{"formula": "rhombohedral Al4C3", "sg": "R-3m, no. 166", "case": "neutral C vacancy (V_C), C-rich conditions", "xc": "DFT (r2SCAN)", "formation energy E_f [eV]": 3.30}
{"formula": "Y2AgTe", "sg": "Cmcm, no. 63", "case": "neutral Ag vacancy (V_Ag), Ag-rich conditions", "xc": "r2SCAN+rVV10", "formation energy E_f [eV]": 1.53}
{"formula": "YMoO3", "sg": "Pnma, no. 62", "case": "neutral O vacancy (V_O), O-rich conditions", "xc": "DFT (r2SCAN)", "formation energy E_f [eV]": 5.38}
{"formula": "Sc7SiS5", "sg": "Cmcm, no. 63", "case": "neutral S vacancy (V_S), S-rich conditions", "xc": "DFT (r2SCAN)", "formation energy E_f [eV]": 4.29}
{"formula": "Cs2ZrO3", "sg": "Cmcm, no. 63", "case": "neutral O vacancy (V_O), O-rich conditions", "xc": "DFT (r2SCAN)", "formation energy E_f [eV]": 5.96}
{"formula": "Ti5C4N", "sg": "R-3m, no. 166", "case": "neutral N vacancy (V_N), N-rich conditions", "xc": "DFT (r2SCAN)", "formation energy E_f [eV]": 2.69}
{"formula": "Ba3MoN4", "sg": "Pbca, no. 61", "case": "neutral N vacancy (V_N), N-rich conditions", "xc": "DFT (r2SCAN)", "formation energy E_f [eV]": 2.90}
{"formula": "HfTi3N", "sg": "Pmn2_1, no. 31", "case": "neutral N vacancy (V_N), N-rich conditions", "xc": "DFT (r2SCAN)", "formation energy E_f [eV]": 4.48}
{"formula": "Mg2Cd3Se5", "sg": "I-4m2, no. 119", "case": "neutral Se vacancy (V_Se), Se-rich conditions", "xc": "r2SCAN+rVV10", "formation energy E_f [eV]": 2.99}
{"formula": "SrMnGe2O6", "sg": "C2/c, no. 15", "case": "neutral O vacancy (V_O), O-rich conditions", "xc": "r2SCAN+U", "formation energy E_f [eV]": 3.56}
{"formula": "CaY2Te4", "sg": "P2/m, no. 10", "case": "neutral Te vacancy (V_Te), Te-rich conditions", "xc": "r2SCAN+rVV10", "formation energy E_f [eV]": 3.61}
{"formula": "Ho4Ge3Si", "sg": "Pmm2", "case": "neutral Si vacancy, Si-rich", "xc": "DFT (r2SCAN)", "formation energy E_f [eV]": 2.38}
{"formula": "Cd4ZnTe5", "sg": "R3m, no. 160", "case": "neutral Zn vacancy (V_Zn), Zn-rich conditions", "xc": "r2SCAN+rVV10", "formation energy E_f [eV]": 2.55}
{"formula": "TlZn3GaO6", "sg": "R3m, no. 160", "case": "neutral Zn vacancy (V_Zn), Zn-rich conditions", "xc": "DFT (r2SCAN)", "formation energy E_f [eV]": 6.27}
{"formula": "LiYS2", "sg": "R-3m", "case": "neutral Y vacancy, Y-rich", "xc": "r2SCAN+rVV10", "formation energy E_f [eV]": 9.47}
{"formula": "Hf2Rh", "sg": "I4/mmm, no. 139", "case": "neutral Hf vacancy (V_Hf), Hf-rich conditions", "xc": "DFT (r2SCAN)", "formation energy E_f [eV]": 3.47}
{"formula": "NdAg3Te3", "sg": "R-3, no. 148", "case": "neutral Te vacancy (V_Te), Te-rich conditions", "xc": "r2SCAN+rVV10", "formation energy E_f [eV]": 2.09}
{"formula": "Na2SiN2", "sg": "Ibam, no. 72", "case": "neutral N vacancy (V_N), N-rich conditions", "xc": "DFT (r2SCAN)", "formation energy E_f [eV]": 4.44}
{"formula": "Zr2MnFe3", "sg": "R-3m, no. 166", "case": "neutral Mn vacancy (V_Mn), Mn-rich conditions", "xc": "DFT (r2SCAN)", "formation energy E_f [eV]": 2.90}
{"formula": "pyrochlore Cd2Ta2O7", "case": "neutral O vacancy (V_O), O-rich conditions", "xc": "DFT (r2SCAN)", "formation energy E_f [eV]": 4.05}
{"formula": "TbMgAg", "sg": "P-62m, no. 189", "case": "neutral Ag vacancy (V_Ag), Ag-rich conditions", "xc": "DFT (r2SCAN)", "formation energy E_f [eV]": 1.17}
{"formula": "CuHf6N4", "sg": "P-3m1", "case": "neutral N vacancy, N-rich", "xc": "DFT (r2SCAN)", "formation energy E_f [eV]": 3.53}
{"formula": "LaPd2Zn9", "sg": "I4_1/amd, no. 141", "case": "neutral Zn vacancy (V_Zn), Zn-rich conditions", "xc": "DFT (r2SCAN)", "formation energy E_f [eV]": 1.24}
{"formula": "Gd3InSi", "sg": "I4/mcm, no. 140", "case": "neutral In vacancy (V_In), In-rich conditions", "xc": "DFT (r2SCAN)", "formation energy E_f [eV]": 2.09}
{"formula": "Ge3TeSe2", "sg": "P3m1, no. 156", "case": "neutral Se vacancy (V_Se), Se-rich conditions", "xc": "r2SCAN+rVV10", "formation energy E_f [eV]": 2.40}
{"formula": "CaPtGe", "sg": "Pnma, no. 62", "case": "neutral Ca vacancy (V_Ca), Ca-rich conditions", "xc": "DFT-PBEsol", "formation energy E_f [eV]": 3.16}
{"formula": "Ca2CoTeO6", "sg": "P21/c", "case": "neutral O vacancy, O-rich", "xc": "r2SCAN+U", "formation energy E_f [eV]": 3.73}
{"formula": "BiAsO4", "sg": "P21/c", "case": "neutral O vacancy, O-rich", "xc": "DFT (r2SCAN)", "formation energy E_f [eV]": 1.99}
{"formula": "ZnGa3ON3", "sg": "P1, no. 1", "case": "neutral N vacancy (V_N), N-rich conditions", "xc": "DFT (r2SCAN)", "formation energy E_f [eV]": 2.97}
{"formula": "warwickite-type MgGaO(BO3)", "case": "neutral B vacancy (V_B), B-rich conditions", "xc": "DFT (r2SCAN)", "formation energy E_f [eV]": 9.36}
{"formula": "Fe2WO6", "sg": "Pbcn", "case": "neutral W vacancy, W-rich", "xc": "DFT (r2SCAN)", "formation energy E_f [eV]": 12.92}
{"formula": "Sc3Ni6Pb5", "sg": "Immm, no. 71", "case": "neutral Ni vacancy (V_Ni), Ni-rich conditions", "xc": "DFT (r2SCAN)", "formation energy E_f [eV]": -0.23}